First-principles data

tantalum nickel germanide (Ta5Ni2Ge3) in Cmc2_1, orthorhombic | r2SCAN | formation enthalpy -0.3 eV/atom
potassium lanthanum copper antimonide (KLaCu2Sb2) in C2/m, monoclinic | LDA | formation enthalpy -0.6 eV/atom